Calculated properties

Within r2SCAN, In₆Mg₆La (space group Immm, #71) is found to have an average QTAIM charge of La of 1.35 e, an average QTAIM charge of Mg of 1.41 e and an average QTAIM charge of In of -1.63 e. Within r2SCAN+U, ZnCr₂O₉P₂ (space group Pnma, #62) is found to have an average QTAIM charge of Zn of 1.47 e, an average QTAIM charge of Cr of 1.94 e, an average QTAIM charge of P of 3.88 e and an average QTAIM charge of O of -1.46 e. Within r2SCAN, GaIr₂LaSi (space group I4mm, #107) is found to have an average QTAIM charge of La of 1.62 e, an average QTAIM charge of Ir of -1.33 e, an average QTAIM charge of Ga of 0.20 e and an average QTAIM charge of Si of 0.84 e. AlLiP₂S₆ (space group C2/c, #15) was studied in r2SCAN+rVV10, where its average QTAIM charge of Li equals 0.90 e, its average QTAIM charge of Al equals 2.35 e, its average QTAIM charge of P equals 1.27 e and its average QTAIM charge of S equals -0.97 e. Within r2SCAN, Hf3RhPd2Al3 (space group P-62m) is found to have an average QTAIM charge of Hf of 1.65 e, an average QTAIM charge of Rh of -3.45 e, an average QTAIM charge of Pd of -2.60 e and an average QTAIM charge of Al of 1.24 e. Rh₂Co₃La₈ (space group C2/m, #12) was studied in r2SCAN, where its average QTAIM charge of La equals 1.00 e, its average QTAIM charge of Co equals -1.49 e and its average QTAIM charge of Rh equals -1.78 e. Within r2SCAN+U+rVV10, Fe₂NaKCl₆ (space group C2/c, #15) is found to have an average QTAIM charge of K of 0.87 e, an average QTAIM charge of Na of 0.88 e, an average QTAIM charge of Fe of 1.33 e and an average QTAIM charge of Cl of -0.74 e. PbAg₃F₇ (space group Cm, #8) was studied in r2SCAN, where its average QTAIM charge of Ag equals 0.81 e, its average QTAIM charge of Pb equals 2.46 e and its average QTAIM charge of F equals -0.70 e.